crystal; space group; method; result
zeolitic BPO4 (framework code ATS, P = 2 bar, T = 280 K); -; PBE-D3(BJ); relative energy (quartz form = 0) 2.84 kJ/mol per T
tetragonal RbGaTe2; I4/mcm, no. 140; HSE06; calculated energy band gap 1.62 eV